[HSE] β-trisilicon tetranitride, Ge_N, N site type: 3 × Si at mean 1.73 Å, spin polarization 1 μB at q = 0 and 0 μB at q = -1, metastable minimum used for q = -1 (remark: one charge is never the lowest (negative U); such values missed their lab check): emission width at 0 K (electron capture at charge 0) = 0.59 eV, emission width at 0 K (hole capture at charge -1) = 0.59 eV
[HISS] baddeleyite-type hafnium dioxide, N_O-Hᵢ pair, O site type: 3 × Hf at mean 2.08 Å, spin polarization 1 μB at q = +3 and 0 μB at q = +2, metastable minimum used for q = +2 (remark: one charge is never the lowest (negative U); it has rearranged away from the named sites; the pair isn't bound at some charges; such values missed their lab check): emission width at 0 K (electron capture at charge +3) = 0.47 eV
[HSE] monoclinic zirconium oxide, Os_Zr, total magnetization (μB): 1 for q = -3, 0 for q = -4, metastable minimum for q = -4 (remark: one charge is never the lowest (negative U); it has rearranged away from the named sites; the host also self-traps holes; such values missed their lab check): emission width at 0 K (hole capture at charge -4) = 0.50 eV
[HISS] low quartz (silicon dioxide), Mg_Si, spin magnetic moments of 1 and 0 μB in charge states -1 and -2, respectively (remark: such values missed their lab check): emission width at 0 K (electron capture at charge -1) = 0.73 eV
[r²SCAN] 4H-SiC (P63mc), interstitial Rh, net spin 1 μB at charge +2 and 2 μB at charge +1 (remark: the spin is unsure; such values missed their lab check): emission width at 0 K (electron capture at charge +2) = 0.34 eV
[DD-r2SCAN] zinc-blende SiGe (F-43m), Ni on Si's site, an ordered alloy, net spin 2 μB at charge 0 and 1 μB at charge -1 (remark: the same atoms are lower as another defect; the spin is unsure; such values missed their lab check): emission width at 0 K (hole capture at charge -1) = 0.10 eV
[DD-r2SCAN] β-gallia (C2/m), Gaᵢ, spin magnetic moments of 1 and 0 μB in charge states +2 and +1, respectively (remark: one charge is never the lowest (negative U); the host also self-traps holes; such values missed their lab check): emission width at 0 K (hole capture at charge +1) = 0.58 eV
[HSE] elemental silicon-I, Sb_Si-Clᵢ pair, total magnetization (μB): 1 for q = +1, 0 for q = 0, metastable minimum for q = +1 (remark: it has rearranged away from the named sites; one charge is never the lowest (negative U); the pair isn't bound at some charges; such values missed their lab check): emission width at 0 K (electron capture at charge +1) = 0.09 eV, emission width at 0 K (hole capture at charge 0) = 0.09 eV